Calculated properties

r2SCAN+rVV10 with HSE06 band edges gives Fm-3m BaS(100) on Fm-3m Na2S(110) a valence offset (film less substrate) of 0.188 eV and a conduction offset (film less substrate) of -0.333 eV.
r2SCAN+rVV10 with HSE06 band edges predicts that AgTaF6(001) on top of Ba3SiO5(001) has a valence offset (film less substrate) of -3.45 eV and a conduction offset (film less substrate) of -3.19 eV.
r2SCAN+rVV10 predicts that R-3m Bi3Se4(0001) on I41md TaAs(103) has a work of separation of 0.704 J/m², a shortest distance across of 2.57 Å and a contact potential of -0.0513 eV.
r2SCAN+rVV10 with HSE06 band edges predicts that an Au(100) contact to orthorhombic perovskite BaTiO3(100) (remark: this method failed a lab check: a barrier's change between two metals on one substrate) has an electron barrier of 0.298 eV and a hole barrier of 3.22 eV.